Simulation summary

Compound, Case, Theory, Remark, Result
amorphous Al2O3 surface with F at an areal density of 7.2 atoms/nm², "Al atom (bonded to 2 C, and to F of the surface) of intact adsorbed AlMe3, surface coverage 0.90 nm⁻²", PBEsol ΔSCF on r2SCAN+rVV10 geometries, "not checked against measurements; one small patch, and a learned potential made the glass; the surface is metastable, as it has a lower form; partly dissociated, with a bond stretched by over 18%; at best metastable, as a reacted form is lower; a bond of the surface opens", binding-energy shift ΔE_B of the Al 2p3/2 level relative to Al with 3 C neighbors in gaseous Me3Al 1.19 eV
bare RuAl(110) surface, "surface Al atom (bonded to 6 Ru and 4 Al, and to Ta of the adsorbate; level with the adsorbate-free surface's top heavy atom) beside intact adsorbed TaF5, surface coverage 1.00 nm⁻²", r2SCAN ΔSCF on r2SCAN+rVV10 geometries, "its lab check passed, but had no case like this", Al 2p3/2 relative binding energy (substrate line set to zero) 0.18 eV; initial-state contribution to the Al 2p3/2 core-level shift relative to the substrate peak 0.38 eV; core-hole screening contribution to the Al 2p3/2 BE shift relative to the substrate signal -0.20 eV
amorphous SiO2 surface at a coverage of 4.1 OH per nm², "Al atom (bonded to O and 2 C, and to O of the surface) of intact adsorbed AlMe2(OiPr), surface coverage 0.69 nm⁻²", HSE06 ΔSCF on r2SCAN+rVV10 geometries, "not checked against measurements; one small patch, and a learned potential made the glass; the surface is metastable, as it has a lower form; at best metastable, as a reacted form is lower", Al 2p3/2 binding energy shift vs. gaseous dimethylaluminum isopropoxide (reference Al bonded to O and 2 C) -0.29 eV
bare NiAl(110) surface, "surface Al atom (bonded to 6 Ni and 3 Al, and to Cl and Mo of the adsorbate; 0.1 Å above the adsorbate-free surface's top heavy atom) beside reacted MoOCl4 (split into Cl3MoO (on Al and Ni) and Cl (on Al and Ni)), surface coverage 1.08 nm⁻²", r2SCAN ΔSCF on r2SCAN+rVV10 geometries, "its lab check passed, but had no case like this; other products may be lower", Al 2p3/2 relative binding energy (substrate line set to zero) 0.51 eV; initial-state contribution to the Al 2p3/2 core-level shift relative to the substrate peak 0.60 eV; core-hole screening contribution to the Al 2p3/2 BE shift relative to the substrate signal -0.09 eV